Calculated properties

compound & symmetry & lab value & theory & remark & density [g/cm³] \\
\hline
La$_{2}$Ni$_{2}$Ga & No. 127 & - & DFT (r2SCAN) & elastically unstable & 7.30 \\
LaMgGa$_{6}$ & No. 25 & - & DFT (r2SCAN) & elastically unstable & 6.03 \\
Ba$_{7}$In$_{2}$SbN$_{2}$ & No. 65 & - & r2SCAN+rVV10 & - & 5.56 \\
NiPtAu$_{2}$ & No. 99 & - & DFT (r2SCAN) & - & 17.6 \\
Ca(AsF$_{6}$)$_{2}$ & No. 122 & - & DFT (r2SCAN) & - & 2.94 \\
BaCoAs2 & Fmm2 & - & DFT (r2SCAN) & - & 6.16 \\
CuSnOS & P4/nmm & - & r2SCAN+rVV10 & elastically unstable & 4.85 \\
AgAsSe$_{3}$F$_{6}$ & No. 12 & - & r2SCAN+rVV10 & elastically unstable & 4.83 \\
NbTe$_{2}$ & No. 42 & NbTe2 (monoclinic, distorted octahedral, C2/m): density 7.37 g/cm³ & r2SCAN+rVV10 & elastically unstable & 6.86 \\
Ba$_{2}$RhPd$_{3}$In$_{4}$ & No. 115 & - & DFT (r2SCAN) & elastically unstable & 7.87 \\
Ti$_{5}$NbAl$_{4}$ & No. 123 & - & DFT (r2SCAN) & elastically unstable & 4.43 \\
BaAg2SiTe2S2 & Fmm2 & - & r2SCAN+rVV10 & - & 5.40 \\
MgTiO$_{3}$ & No. 140 & MgTiO3 (rhombohedral, R-3): density 3.84 g/cm³ & DFT (r2SCAN) & - & 3.84 \\
ThAs2 & P4/nmm & - & DFT (r2SCAN) & - & 8.73 \\
PbTiO3 & Imma & PbTiO3 (P4mm): density 7.9 g/cm³ (single crystal) & DFT (r2SCAN) & - & 8.26 \\
MgTiPt$_{4}$Zn$_{2}$ & No. 123 & - & DFT (r2SCAN) & elastically unstable & 13.8 \\